Calculated properties

r²SCAN on HSE06 geometries run on α-quartz SiO2, sodium at an interstitial site (Na_i), spin-1/2 center with charge 0 and roughly C1 symmetry (remark: this charge is never the stable one) finished: total sodium spin population = 0.00 electrons, total oxygen spin population = 0.41 electrons, total silicon spin population = 0.58 electrons